W(NtBu)2(NMe2)2 adsorbed on bare GaAs(110), molecularly adsorbed at 0.55 per nm²
functional: r2SCAN+rVV10
deformation energy of the surface: 0.41 eV
deformation energy of the adsorbate: 0.50 eV
interaction energy of the deformed adsorbate and surface: -2.37 eV
nonlocal dispersion term of the adsorption energy: -0.79 eV

Ta(NMe2)5 adsorbed on hydroxylated monoclinic HfO2(001), with 7.6 bridging OH per nm², coverage 0.95 per nm², intact
functional: r2SCAN+rVV10
deformation energy of the surface: 0.03 eV
deformation energy of the adsorbate: 0.13 eV
interaction energy of the deformed adsorbate and surface: -1.33 eV
nonlocal dispersion term of the adsorption energy: -0.93 eV

F2 adsorbed on Si(111), with one Cl on each top Si atom, coverage 0.87 per nm², intact
functional: r2SCAN+rVV10
remark: at best metastable, as a reacted form is lower in r2SCAN+rVV10
deformation energy of the surface: 0.00 eV
deformation energy of the adsorbate: 0.00 eV
interaction energy of the deformed adsorbate and surface: -0.10 eV
nonlocal dispersion term of the adsorption energy: -0.06 eV
zero-point energy change on adsorption: 0.01 eV
highest harmonic wavenumber of the adsorbate: 962 cm-1

InMe3 adsorbed on fluorinated α-Al2O3(0001), with 5.1 terminal F and 5.1 bridging F per nm², molecularly adsorbed at 0.73 per nm²
functional: r2SCAN+rVV10
remark: partly dissociated, with a bond stretched by over 18%; at best metastable, as a reacted form is lower in r2SCAN+rVV10; a bond of the surface opens
deformation energy of the surface: 2.14 eV
deformation energy of the adsorbate: 1.83 eV
interaction energy of the deformed adsorbate and surface: -5.45 eV
nonlocal dispersion term of the adsorption energy: -0.36 eV

HNMe2 adsorbed on Ge(100)-(2×1), with one SH and one H on each dimer, and every SH on the same side of the row, coverage 0.78 per nm², intact
functional: r2SCAN+rVV10
remark: at best metastable, as a reacted form is lower in r2SCAN+rVV10
deformation energy of the surface: 0.03 eV
deformation energy of the adsorbate: 0.00 eV
interaction energy of the deformed adsorbate and surface: -0.46 eV
nonlocal dispersion term of the adsorption energy: -0.20 eV

Hf(NEtMe)4 adsorbed on bare bixbyite Y2O3(111), molecularly adsorbed at 0.52 per nm²
functional: r2SCAN+rVV10
deformation energy of the surface: 0.63 eV
deformation energy of the adsorbate: 1.77 eV
interaction energy of the deformed adsorbate and surface: -5.67 eV
nonlocal dispersion term of the adsorption energy: -1.11 eV